[r2SCAN meta-GGA] Y3Au2Ga4 in C2/m: interband contribution to ε2 at 0.5 eV = 53, interband contribution to ε2 at 0.75 eV = 29, interband contribution to ε2 at 1 eV = 31, interband contribution to ε2 at 1.25 eV = 34, interband contribution to ε2 at 1.5 eV = 29, interband contribution to ε2 at 2 eV = 19
[r2SCAN meta-GGA] Li2Ni12P7 in P-6, No. 174: interband contribution to ε2 at 3 eV = 9.6, interband contribution to ε2 at 5 eV = 7.0
[r2SCAN meta-GGA] Hf2Co3Ni in R-3m: interband contribution to ε2 at 3 eV = 17, interband contribution to ε2 at 5 eV = 7.2
[r2SCAN meta-GGA] Chevrel-phase Mo6Se8Tl: interband contribution to ε2 at 0.5 eV = 13, interband contribution to ε2 at 0.75 eV = 14, interband contribution to ε2 at 1 eV = 7.2, interband contribution to ε2 at 1.25 eV = 4.7, interband contribution to ε2 at 1.5 eV = 3.9, interband contribution to ε2 at 2 eV = 5.8
[r2SCAN meta-GGA] IrYZr in P-62m, No. 189: interband contribution to ε2 at 0.5 eV = 62, interband contribution to ε2 at 0.75 eV = 28, interband contribution to ε2 at 1 eV = 22, interband contribution to ε2 at 1.25 eV = 22, interband contribution to ε2 at 1.5 eV = 21, interband contribution to ε2 at 2 eV = 15
[r2SCAN meta-GGA] Al2Ir2MnTi2Zn in P-4m2, No. 115: interband contribution to ε2 at 0.5 eV = 23, interband contribution to ε2 at 0.75 eV = 12, interband contribution to ε2 at 1 eV = 6.4, interband contribution to ε2 at 1.25 eV = 14, interband contribution to ε2 at 1.5 eV = 17, interband contribution to ε2 at 2 eV = 22
[r2SCAN meta-GGA] CaZn2Si2 in I4/mmm: interband contribution to ε2 at 3 eV = 25, interband contribution to ε2 at 5 eV = 7.6
[r2SCAN meta-GGA] Cu2GeSe4 in I-42m, No. 121: interband contribution to ε2 at 0.5 eV = 45, interband contribution to ε2 at 0.75 eV = 20, interband contribution to ε2 at 1 eV = 9.7, interband contribution to ε2 at 1.25 eV = 3.9, interband contribution to ε2 at 1.5 eV = 1.7, interband contribution to ε2 at 2 eV = 1.8
[r2SCAN meta-GGA] Al2La3Rh4 in C2/m, No. 12: interband contribution to ε2 at 3 eV = 14, interband contribution to ε2 at 5 eV = 6.2
[r2SCAN meta-GGA] Mo6Ta in C2/m, No. 12: interband contribution to ε2 at 3 eV = 24, interband contribution to ε2 at 5 eV = 20
[r2SCAN meta-GGA] La2Rh2Zn in C2/c, No. 15: interband contribution to ε2 at 0.5 eV = 75, interband contribution to ε2 at 0.75 eV = 39, interband contribution to ε2 at 1 eV = 26, interband contribution to ε2 at 1.25 eV = 24, interband contribution to ε2 at 1.5 eV = 22, interband contribution to ε2 at 2 eV = 19
[r2SCAN meta-GGA] NbO2 in P2/c, No. 13: interband contribution to ε2 at 3 eV = 2.5, interband contribution to ε2 at 5 eV = 5.8
[r2SCAN meta-GGA] Cu2Ag2Au5 in C2/m: interband contribution to ε2 at 0.5 eV = 83, interband contribution to ε2 at 0.75 eV = 33, interband contribution to ε2 at 1 eV = 12, interband contribution to ε2 at 1.25 eV = 7.4, interband contribution to ε2 at 1.5 eV = 5.6, interband contribution to ε2 at 2 eV = 6.5
[r2SCAN meta-GGA] GeRh5Sc2 in Pbam, No. 55: interband contribution to ε2 at 3 eV = 18, interband contribution to ε2 at 5 eV = 11
[r2SCAN meta-GGA] Ir2LaZn4 in P42/mnm, No. 136: interband contribution to ε2 at 0.5 eV = 31, interband contribution to ε2 at 0.75 eV = 40, interband contribution to ε2 at 1 eV = 33, interband contribution to ε2 at 1.25 eV = 33, interband contribution to ε2 at 1.5 eV = 30, interband contribution to ε2 at 2 eV = 25
[r2SCAN+U] LaMn3O12Ti4 in Im-3, No. 204: interband contribution to ε2 at 0.5 eV = 6.8, interband contribution to ε2 at 0.75 eV = 3.8, interband contribution to ε2 at 1 eV = 0.59, interband contribution to ε2 at 1.25 eV = 0.19, interband contribution to ε2 at 1.5 eV = 0.08, interband contribution to ε2 at 2 eV = 1.4
[r2SCAN meta-GGA] Ag3AlIn4Sr2 in P-4m2, No. 115: interband contribution to ε2 at 3 eV = 11, interband contribution to ε2 at 5 eV = 3.9
[r2SCAN meta-GGA] Al4Tc in Cm, No. 8: interband contribution to ε2 at 3 eV = 24, interband contribution to ε2 at 5 eV = 16
[r2SCAN meta-GGA] Co12Mg2P7 in P-6, No. 174: interband contribution to ε2 at 0.5 eV = 49, interband contribution to ε2 at 0.75 eV = 34, interband contribution to ε2 at 1 eV = 33, interband contribution to ε2 at 1.25 eV = 34, interband contribution to ε2 at 1.5 eV = 29, interband contribution to ε2 at 2 eV = 24
[r2SCAN meta-GGA] HoPdSn in P-62m, No. 189: interband contribution to ε2 at 3 eV = 17, interband contribution to ε2 at 5 eV = 7.3
[r2SCAN meta-GGA] AlInLaY in P4mm, No. 99: interband contribution to ε2 at 3 eV = 11, interband contribution to ε2 at 5 eV = 4.4
[r2SCAN meta-GGA] Cu2ZrIn in P63/mmc: interband contribution to ε2 at 0.5 eV = 18, interband contribution to ε2 at 0.75 eV = 18, interband contribution to ε2 at 1 eV = 19, interband contribution to ε2 at 1.25 eV = 21, interband contribution to ε2 at 1.5 eV = 19, interband contribution to ε2 at 2 eV = 28
[r2SCAN meta-GGA] Au2SiSrZn in I-4m2, No. 119: interband contribution to ε2 at 3 eV = 7.5, interband contribution to ε2 at 5 eV = 4.6
[r2SCAN meta-GGA] BaLaNi2 in Amm2, No. 38: interband contribution to ε2 at 3 eV = 11, interband contribution to ε2 at 5 eV = 4.3
[r2SCAN meta-GGA] AuMg4Pd2Rh in R-3m, No. 166: interband contribution to ε2 at 3 eV = 7.6, interband contribution to ε2 at 5 eV = 3.3
[r2SCAN meta-GGA] AsP2Pd7 in I4/mmm, No. 139: interband contribution to ε2 at 3 eV = 12, interband contribution to ε2 at 5 eV = 6.8
[r2SCAN meta-GGA] ordered Mg0.5Zn2.5Ti2 in P4/mmm, No. 123: interband contribution to ε2 at 0.5 eV = 42, interband contribution to ε2 at 0.75 eV = 26, interband contribution to ε2 at 1 eV = 30, interband contribution to ε2 at 1.25 eV = 29, interband contribution to ε2 at 1.5 eV = 26, interband contribution to ε2 at 2 eV = 19
[r2SCAN meta-GGA] MgIrCuIn in F-43m: interband contribution to ε2 at 3 eV = 13, interband contribution to ε2 at 5 eV = 6.6
[r2SCAN meta-GGA] AgAl3Y2 in Fmmm, No. 69: interband contribution to ε2 at 0.5 eV = 61, interband contribution to ε2 at 0.75 eV = 21, interband contribution to ε2 at 1 eV = 22, interband contribution to ε2 at 1.25 eV = 25, interband contribution to ε2 at 1.5 eV = 21, interband contribution to ε2 at 2 eV = 11
[r2SCAN meta-GGA] Ni2RhSc in P4/mmm, No. 123: interband contribution to ε2 at 3 eV = 22, interband contribution to ε2 at 5 eV = 9.2
[r2SCAN meta-GGA] MgRh2V in Fm-3m, No. 225: interband contribution to ε2 at 3 eV = 20, interband contribution to ε2 at 5 eV = 7.7
[r2SCAN meta-GGA] Sn6SrY in P4/mmm, No. 123: interband contribution to ε2 at 3 eV = 9.8, interband contribution to ε2 at 5 eV = 5.9